formula, space group, theory, result
NaBi2Sb3O11, Pn-3, r²SCAN shifted to the HSE06 gap, refractive index at long wavelengths 2.06; electronic permittivity 4.25; refractive index at 589 nm 2.11; Abbe number 30; onset of direct absorption at 1 per μm 4.48 eV; calculated onset above band gap 0.26 eV
NiV5(PO4)6, P1, r²SCAN+U, elastic constant (C44) 56.8 GPa; elastic constant (C55) 50.8 GPa; elastic constant (C66) 48.5 GPa; elastic constant (C14) 10.4 GPa; elastic constant (C15) -13.2 GPa; elastic constant (C16) -3.3 GPa
CrPdO₄, Cmmm, DFT-r2SCAN, net magnetic moment 0.0 μB/atom
SnTiIr₂, I4/mmm, DFT-r2SCAN, absorption of a small sphere in water (400 to 700 nm) 6.6 μm²/μm³; absorption of a small sphere in water (700 to 1350 nm) 3.3 μm²/μm³
CrNi9Sn2, P4/mmm, DFT-r2SCAN, field gradient Vzz (Cr) 1.09 ×10²¹ V/m²; field gradient's asymmetry (Cr) 0.00; quadrupole coupling size (Cr) 3.95 MHz; highest NQR line (Cr) 1.98 MHz; field gradient Vzz (Sn) 0.67 ×10²¹ V/m²; field gradient's asymmetry (Sn) 0.00
MgS₂O₇, P1̄, DFT-r2SCAN, mean electron effective mass 0.64 m_e
InZn₂Pd, Cmcm, DFT-r2SCAN, states at the Fermi level 0.31 per eV per atom
GaIn₂Rh₂, P4/mbm, DFT-r2SCAN, unscreened plasma energy of free electrons 4.38 eV; least unscreened plasma energy over polarisations 3.72 eV; lowest plasmon 13.14 eV; sunlight absorbed by an opaque piece 49 %; daylight through a 10 nm film 32 %; width of hyperbolic range 0.00 eV